Calculated properties

- monoclinic HfO2, space group P21/c, with Ca on 6.25% and Nb on 12.5% of cation sites, fully relaxed Hf26Nb4Ca2O64 supercell, one special quasi-random structure: LDA mean static permittivity (at fixed strain) 18.7, lowest principal static permittivity (at fixed strain) 15.1, middle principal static permittivity (at fixed strain) 19.6, highest principal static permittivity (at fixed strain) 21.5
- amorphous 2:3:1 indium-gallium-zinc oxide, Zn atom (bonded to 4 O; 3.25 Å from the defect) at an O vacancy holding one H (charge +1; as H on metal; the missing O was bonded to 3 In; nearest metals In at 2.0 Å, In at 2.1 Å, In at 2.4 Å, Ga at 3.1 Å and Zn at 3.3 Å): HSE06 on r2SCAN geometries (remark: such values missed their lab check; a learned potential made the glass) quadrupole coupling C_Q of ⁶⁷Zn 26.7 MHz
- hexagonal La2O3 (P-3m1), N on O's site, net spin 0 μB at charge +7 and 1 μB at charge +6, in a metastable form at charge +6: DD-r2SCAN + one-dimensional multiphonon theory with HSE06 coupling (remark: it has rearranged away from the named sites; one charge is never the lowest (negative U); an unsure charge correction; from an extrapolated curve; other routes probably dominate; such values missed their lab check badly, and real capture can be far faster) direct multiphonon capture cross-section at 300 K (electron capture at charge +7) 2.7e-16 cm²
- ZrCp(NMe2)3 adsorbed on bare β-Si3N4(0001), molecular adsorption, coverage 0.67 nm⁻²: ωB97M-V//r2SCAN+rVV10 (remark: not checked against measurements; partly dissociated, with a bond stretched by over 18%; the surface is metastable, as it has a lower form) adsorption energy (negative if bound) -8.20 eV
- hydroxylated α-Al2O3(0001), with 15.3 bridging OH per nm², C atom (in C4H10O2Si; bonded to 2 H, O and C; one of 2 alike) of the adsorbed product of the step O-H* + O-Si(OEt)3* → (O)2Si(OEt)2* + EtOH (earlier: Si(OEt)4 binds at O-H and loses OEt as EtOH), coverage 0.73 per nm²: r2SCAN ΔSCF on r2SCAN+rVV10 geometries (remark: its lab check passed, but had no case like this; the product may have lower forms) core-level C 1s binding energy (from the vacuum level of the adsorbate-free surface, calibrated to one measured line) 291.14 eV
- otherwise clean InP(110), reaction Al(CH3)2* → AlCH3* + CH3* (decomposition of an adsorbed fragment; the group's CH3 moves to a surface In atom that is bonded to its site, and its Al atom bonds to a surface P atom that is two bonds from its site) at two bonded surface atoms (In-CH3 and P-Al(CH3)2), 1.47 nm² cell: ωB97M-V//r2SCAN+rVV10 (remark: r2SCAN+rVV10 missed its lab check on barriers; the surface rearranged as it relaxed) activation barrier (from the start of the path) 0.73 eV, reverse barrier 0.28 eV
- wurtzite GaN (P63mc), As on Ga's site, net spin 0 μB at charge +2 and 1 μB at charge +1: HSE06 + one-dimensional multiphonon theory (remark: one charge is never the lowest (negative U); from an extrapolated curve; such values missed their lab check badly, and real capture can be far faster) direct multiphonon capture cross-section at 300 K (electron capture at charge +2) 4.9e-14 cm², direct multiphonon capture cross-section at 150 K (electron capture at charge +2) 1.8e-14 cm², direct multiphonon capture coefficient at 300 K (electron capture at charge +2) 1.3e-06 cm³/s, activation energy of the capture cross-section near 300 K (electron capture at charge +2) 0.05 eV
- an extra Cl atom in amorphous W2N, in one cell, at the highest saddle of the easiest endless path, with nearby atoms W 2.40, W 2.47, W 2.49, N 2.57, W 2.57, N 2.62, N 2.66, W 2.71, W 2.95 Å away, without zero-point energy: PBEsol on rescaled r2SCAN geometries (remark: not checked against measurements; the glass itself settled at a saddle, which makes this unsure; for H in metallic glasses such barriers are mostly above the measured ones; a learned potential made the glass) activation energy of permeation (per atom, from Cl2 gas) 3.93 eV
- Mo (molybdenum) (Im-3m), Cl-O pair (Cl on Mo's site and interstitial O), supercell, N_sites = 108: r2SCAN (remark: not checked against measurements; the interaction reaches far, so further shells and periodic images may matter) binding energy (of the most stable configuration found, positive if they attract) 2.047 eV
- BN (F-43m), C on B's site next to C on B's site, charge +1, spin 1/2, about Cs symmetry, nucleus: B with 4 N at 1.55 to 1.60 Å, 2.56 Å from the atom with the most spin, mean of 2 alike: r2SCAN on HSE06 geometries (remark: in a test radical the isotropic part was over 25% off the all-electron value) isotropic ¹¹B hyperfine coupling a 6.58 MHz, axial ¹¹B hyperfine coupling b (A∥ = a + 2b) 1.25 MHz
- amorphous In-Ga-Zn oxide (In:Ga:Zn = 1:1:2), O atom (bonded to 2 Ga and 1 Zn; to 1 Ga and 2 Zn without the defect; 3.13 Å from the defect) at interstitial H (charge -1; as H on metal; nearest metals Ga at 1.6 Å, In at 2.2 Å, Zn at 2.6 Å, Zn at 2.7 Å and Ga at 3.6 Å): LAK on r2SCAN geometries (remark: such values missed their lab check; a learned potential made the glass; usually not the lowest form at this charge; includes a lasting rearrangement of the glass) quadrupole coupling C_Q of ¹⁷O 5.32 MHz
- In-substituted cubic ZnS (F-43m) ([In] = 8.0×10²⁰ cm⁻³, 3.12% of Zn sites), neutral dopants in a periodic supercell, undoped r2SCAN lattice parameters, without SOC: r2SCAN (remark: not checked against measurements; its carriers are neither clearly free nor bound) calculated mean energy of the majority-spin In s level in the gap (above the valence band edge) 2.57 eV, calculated bottom of the majority-spin In s level in the gap (above the valence band edge) 2.34 eV, calculated top of the majority-spin In s level in the gap (above the valence band edge) 2.63 eV, filling of the majority-spin In s level in the gap 97 %, share on In of the majority-spin In s level in the gap 44 %
- C on Si's site with added H near the interface of nitrided SiO2 on the polar faces of 4H-SiC, 4H-SiC (0001) Si-face/SiO2 after nitridation, interface 1, 3.2 Å into the 4H-SiC: HISS (remark: one site in one model; the passivant doesn't stay bonded at the defect; the same calculation in HSE06 missed its lab check) transition level above valence band of 4H-SiC (+1/0) 1.80 eV, transition level above valence band of 4H-SiC (0/-1) 2.36 eV
- amorphous 2:1:3 indium-gallium-zinc oxide, Zn atom (bonded to 4 O at 1.97 to 2.06 Å), sample 4, generated by quenching, no defect introduced: r2SCAN (remark: such values missed their lab check; a learned potential made the glass) quadrupole coupling C_Q of ⁶⁷Zn -10.6 MHz, field-gradient asymmetry η 0.82
- a-InGaO (In:Ga = 1:2), Ga atom (bonded to 5 O; to 6 O without the defect; 2.10 Å from the defect) at an O vacancy (charge 0; the missing O was bonded to 2 In and 2 Ga; nearest metals In at 1.8 Å, Ga at 2.1 Å, Ga at 2.1 Å, In at 2.6 Å and Ga at 3.3 Å): r2SCAN (remark: such values missed their lab check; a learned potential made the glass) quadrupole coupling C_Q of ⁷¹Ga -20.2 MHz, field-gradient asymmetry η 0.70
- reaction RhCl* → Rh* + Cl* on Si-terminated MnP-type RhSi(011) (axes b < a < c) precovered with 7.6 Cl per nm², lateral cell area: 1.58 nm²: harmonic transition-state theory on rev-vdW-DF2 (remark: this method missed its lab check on clean surfaces' barriers; the surface itself rearranges; the layer rearranges into a higher form than its reference, and a lower one may exist; the barrier may be too high, as the path starts above the reactants' lowest state; no saddle, and the path may rise further; may be too fast, as any rise to the separated fragments isn't counted) log10 of the forward rate constant in s⁻¹ (200 °C) -15.1, log10 of the forward rate constant in s⁻¹ (300 °C) -10.3, log10 of the forward rate constant in s⁻¹ (400 °C) -6.9